Computed values

La₃YN₄ (Pm-3m) by DFT (PBE) (remark: doubtful: the cell and its end members may not have kept one structure) → mixing energy relative to LaN and YN in the Fm-3m structure 57.67 meV atom⁻¹
LaY₃N₄ (Pm-3m) by DFT (PBE) → mixing energy relative to LaN and YN in the Fm-3m structure 69.15 meV atom⁻¹